* Al3Ti in #139, unsupported 0.64-nm-thick nanosheet with (001) faces, made, D022 structure, 3 atomic layers, both faces Al-terminated: PBEsol on rescaled r²SCAN geometries Fermi-level DOS per atom 0.586 states/(eV atom)
* Hf substituting for one Pd atom at a depth of 2.3 Å in Pd(111): BEEF-vdW on rescaled rev-vdW-DF2 geometries (remark: the same calculation in rev-vdW-DF2 missed its lab check on pure metals) E_f(Hf_Pd) with respect to solid Hf and Pd -4.37 eV, E_segr from a like site at 4.5 Å depth to this site (negative if exothermic) -0.29 eV
* Ga-Zn-O in the amorphous phase (Ga:Zn at. ratio 5:1), Ga atom (bonded to 5 O at 1.79 to 2.22 Å), quenched, defect-free, sample ID 1: r²SCAN (remark: such values missed their lab check; a learned potential made the glass; the sign means little, as η is near 1) ⁷¹Ga QCC (C_Q) 24.3 MHz, asymmetry parameter η of the electric field gradient tensor 0.96
* Ru on Ta's site in amorphous Ta50N32O18, mean over sites: r²SCAN (remark: not checked against measurements; a learned potential made the glass; the electronic state varies in some hops; some hops differ from the host atom's; sites were chosen for an easy hop of the host's atom) vacancy-hop activation energy relative to Ta self-diffusion (migration barrier difference minus binding energy) 0.63 eV
* Ta substituting for Al at the Σ3 (112)[1-10] symmetric tilt grain boundary in CsCl-type NiAl, substituting on the most compressed Al site, one solute atom per 0.80 nm²: r²SCAN (remark: not checked against measurements) solute binding energy relative to a substitutional site in bulk NiAl, negative if bound -0.07 eV
* ZnInGaO4 in #160, Pb incorporated on the Ga sublattice, chemical potentials referenced to the elemental phases: rev-vdW-DF2 with HSE06 band edges (remark: not checked against measurements) energy of defect formation with the Fermi level at the gap centre 3.25 eV, favoured charge state with the Fermi energy at the middle of the band gap 1 e
* Fe(100) substrate with a pseudomorphic Cu coating, 2 ML coverage: r²SCAN+rVV10 work function (WF) 4.18 eV, minimum first-layer–substrate Fe distance 2.49 Å, average Bader charge of the first-layer atoms -0.19 e, top-layer spin magnetic moment per atom (Hirshfeld, absolute value) 0.03 μB, top-layer d-band centroid relative to the Fermi energy -2.43 eV
* Mo in #229, Al–Al solute pair (both atoms on Mo lattice sites), supercell, N_sites = 108: r²SCAN d(Al–Al) in the lowest-energy structure found 5.23 Å
* amorphous In-Ga-Zn oxide (In:Ga:Zn = 3:2:1), O atom (bonded to 3 In; to 4 In without the defect; 3.95 Å from the defect) at an O vacancy (charge 0; the missing O was bonded to 2 In and 2 Ga; nearest metals In at 1.9 Å, Ga at 2.2 Å, In at 2.3 Å, Ga at 2.4 Å and In at 2.9 Å): r²SCAN (remark: such values missed their lab check; a learned potential made the glass) ¹⁷O QCC (C_Q) 3.48 MHz, asymmetry parameter η of the electric field gradient tensor 0.30
* isolated F⁰–Ru⁰ atom pair, vs. Ecm, classical scattering on the repulsive part of V(r), lowest state found: scalar-relativistic ωB97M-V (remark: not checked against measurements) MTCS at 100 eV 2.71 Å², MTCS at 300 eV 1.64 Å², MTCS at 1000 eV 0.860 Å², MTCS at 3000 eV 0.399 Å²
* bare (0001) face of ruthenium, reaction HfI4 → HfI4* (between the inhibitors) at a full inhibitor layer of bis(dimethylamino)dimethylsilane (bound by SiMe2(NMe2)2 → SiC6H17N2* + ½ H2; 1.9 per nm²), 10 Pa gas pressure, 1.57 nm² cell: transition-state theory on r²SCAN+rVV10 (remark: not checked against measurements; from a constrained structure, not a true saddle; the inhibitors move aside, over an unknown barrier; the top may be a constrained point on the way into the layer; with estimated vibrations) log10(r_net / s⁻¹) per site at 150 °C, competing reactions neglected -1.2, log10(r_net / s⁻¹) per site at 250 °C, competing reactions neglected -1.2, log10(r_net / s⁻¹) per site at 350 °C, competing reactions neglected -1.2
* an isolated pair of neutral Al and Mn atoms, lowest electronic state found, relative to the separate atoms: scalar-relativistic ωB97M-V (remark: not checked against measurements) interaction energy ΔE_int at 1.6 Å 5.238 eV, interaction energy ΔE_int at 1.8 Å 2.435 eV, interaction energy ΔE_int at 2 Å 1.126 eV, interaction energy ΔE_int at 2.2 Å 0.157 eV
* amorphous HfO2 surface bearing 6.7 OH groups per nm², reaction [C4H10O3P]H* + Ru(EtCp)2 → [C4H10O3P]Ru(EtCp)* + EtCpH (Ru(EtCp)2 = bis(ethylcyclopentadienyl)ruthenium) at a full inhibitor layer of butylphosphonic acid (bound by BuPO3H2 + OH* → PC4H10O3* + H2O; 3.3 per nm²), 1.19 nm² of surface per supercell: ωB97M-V//r²SCAN+rVV10 (remark: not checked against measurements; one patch of a glass that a learned potential made) ΔE_rxn (separated reactants → adsorbed products) 0.87 eV, overall energy change of reaction from isolated reactants to isolated products 1.69 eV
* ZB GaAs, As interstitial, charge 0, spin 1/2, about Cs symmetry, nucleus: Ga with 5 As at 2.44 to 2.72 Å, 2.72 Å from the atom with the most spin, mean of 2 alike: DD-PBE0 on HSE06 geometries net unpaired spin inside the atomic Voronoi polyhedron 0.017 electrons
* layered hexagonal AlN co-doped with 12.5 cat% Mg and 4.17 cat% Mo, held flat, cell and ions relaxed to zero stress, single Al40Mg6Mo2N48 SQS cell: r²SCAN+rVV10 (remark: not checked against measurements) energy relative to the wurtzite phase 128.8 meV per formula unit
* the gas-phase dissociation MnCl(CO)2⁻ → MnCl(CO)⁻ + CO: ωB97M-V//ωB97X-D3(BJ) (remark: not checked against measurements; a ground state's spin is unsure; spin-contaminated) reaction energy for dissociation at 0 K 1.09 eV
* the aqueous equilibrium [Cr(H2O)6]³⁺ ⇌ [Cr(OH)(H2O)5]²⁺ + H⁺: r²SCAN-D4/SMD//B3LYP-D4 with 12 explicit outer waters (remark: the same calculation in ωB97M-V/SMD missed its lab check; the method's mean absolute error on like measurements is 2.6 log units) acidity constant pK_a at 25 °C 0.3
* substrate-free ZrO2 film 8 cation layers thick, cut parallel to the (112) plane of the tetragonal P42/nmc crystal, indexing cell 3.6 Å × 3.6 Å × 5.2 Å, NH3 uptake of 1 per 37 Å² per side: r²SCAN+rVV10 (remark: not checked against measurements; it may have no barrier to the lower form; sensitive to the arrangement of H; only metastable) average bond length d_avg in cation layer 7 counted from the side where the vacuum level is higher 2.121 Å, average bond length d_avg in cation layer 8 counted from the side where the vacuum level is higher 2.102 Å
* RuTi in Pm-3m, slip by 1/2[11-1] on (112): r²SCAN magnitude of the slip vector 2.655 Å
* clean Pt(110) surface after uptake of 18.4 Cl atoms/nm², periodic surface cell, 0.87 nm² in area: RPBE//r²SCAN+rVV10 (remark: a rebuilt layer, which a real surface needn't reach; its electronic state is in doubt; r2SCAN+rVV10 missed its lab check on level shifts; r2SCAN+rVV10's magnetism here may be an artefact) work function (WF) 4.93 eV, ΔΦ relative to the unmodified surface -0.18 eV
* a-Ga2O3:H_i, 180-atom model no. 8, EF = E_CBM, chemical potential from ½H2: HSE06 (relaxed in HSE06) (remark: a learned potential made the glass; not checked against measurements) lowest defect formation energy over all sites, charge state +1 0.02 eV, minimum formation energy across sites in the -1 charge state, excluding non-hydride configurations at -1 0.20 eV
* gas-phase reaction cyclo[C(CH3)(SiCl3)CHCHCHCH] → MeCp + SiCl3: a collision-limit estimate on PBE0-D3(BJ) with Lindemann falloff (remark: not checked against measurements) log10 of the upper-bound first-order rate constant (s⁻¹) at 300 °C under 100 Pa of N2 -5.0
* Rh4Al13 in C2/m: r²SCAN+rVV10//rev-vdW-DF2 enthalpy of formation at 298 K (harmonic approximation) -0.636 eV atom⁻¹
* organosilicate glass (SiCOH) with CH3/Si = 1 (Si22C22O33H66 model), reaction Si-O + NH3 → Si-NH2 + H-O of one molecule with one Si-O bond, site selected as typical, Si–O distance 1.63 Å, first shell of 3 O and 1 C for the attacked Si and 2 Si for the leaving O, Si–O–Si = 148°: r²SCAN+rVV10 (remark: barely checked against measurements; the glass is a bond-switching model; probably about 0.2 eV too low, to judge by coupled cluster on molecules) E(TS) − E(free molecule) − E(empty glass) 1.57 eV, reaction barrier measured from the molecule's most stable state beside the bond 1.64 eV
* SiF3 on the (211) surface of iridium precovered with 16.4 silicon atoms per nm², slab area 1.09 × 10⁻¹⁴ cm² per cell: r²SCAN+rVV10//rev-vdW-DF2 (remark: the same calculation in rev-vdW-DF2 missed its lab check on clean surfaces; the surface itself rearranges; the layer rearranges into a lower form than its reference; the layer is metastable) formation energy E_f with respect to gaseous HF, SiH4 and H2 -5.06 eV, change in E_ads with respect to the pristine surface (positive = less strongly bound) 0.70 eV
* bare Nb(110), reaction MoO2Cl2 → MoO2Cl* + Cl* (dissociative adsorption), 1.23 nm² cell: r²SCAN+rVV10 (remark: not checked against measurements; other bonds change too) reaction energy from separated reactants to product -6.93 eV
* OH-terminated 4H-SiC(0001) (one OH per surface Si atom), surface O atom (bonded to C and Si; 1.1 Å below the adsorbate-free surface's top heavy atom) beside reacted F2 (split into F (on Si) and HF (with H from the slab, with no bond to the surface)), surface coverage 1.02 nm⁻²: r²SCAN ΔSCF on r²SCAN+rVV10 geometries (remark: an idealized termination; other products may be lower) O 1s core ionization energy (relative to the vacuum level of the surface with no adsorbate, calibrated using one experimental peak) 536.57 eV
* Si substituting for Al at the coincidence interface of RuAl(110) with Si-terminated 3C-SiC(111), one solute atom per 1.64 nm², matched at 13:20 surface cells, rotated by 16.1°, SiC strained by 0.8% and -1.3%: RPBE (remark: the same calculation in r2SCAN missed its lab check; an idealized interface, with no sites tried inside the SiC) Rice-Wang ΔW_sep per solute, solute retained on the cleaved RuAl surface (< 0 embrittling) 0.06 eV
* reaction Ni(C2H4)(g) → Ni(g) + C2H4(g): PBE0-D3(BJ)//ωB97X-D3(BJ) (remark: not checked against measurements) energy required to break the bond at T = 0 K 1.03 eV
* N on O's site in amorphous In-Ga-Zn oxide (In:Ga:Zn = 3:1:1), at an O site originally bonded to Zn at 1.91 Å, Zn at 1.94 Å, In at 2.10 Å: HSE06 (remark: a learned potential made the glass; not checked against measurements, and a related check on crystals missed; one site in one model; may include the glass's own relaxation; includes a lasting rearrangement of the glass) trap level Et − Ev (-/+) 1.67 eV
* RuAl in Pm-3m, in biaxial tension in (111), equal strains in the plane, free along its normal: PBEsol (remark: past the first instability in r2SCAN) average in-plane true stress at 10% biaxial strain 30.1 GPa, average in-plane true stress at 12% biaxial strain 32.9 GPa, average in-plane true stress at 14% biaxial strain 34.8 GPa, average in-plane true stress at 16% biaxial strain 36.1 GPa, average in-plane true stress at 18% biaxial strain 36.7 GPa, average in-plane true stress at 20% biaxial strain 36.8 GPa
* cluster of 6 Mo atoms on Co(0001), most favorable stacked or standing-up configuration: RPBE minimum Mo–Mo distance within the cluster 2.41 Å, shortest distance to a surface Co atom 2.38 Å, cluster charge by Bader (QTAIM) partitioning 1.00 e, Hirshfeld-partitioned net spin moment on the supported cluster 0.4 μB, adhesion energy of the cluster to the support, without cluster relaxation energy (positive = attractive) 11.32 eV